First-principles data

At the MACE-MPA-0 (machine-learned potential) level, YLuAl2O6 [P-3m1] (+2% biaxial strain in the (0001) plane, other dimensions held) shows a strain-induced change in total energy of 10.03 meV atom⁻¹ and an average in-plane stress (σ_xx + σ_yy)/2 (tensile > 0) of 6.548 GPa.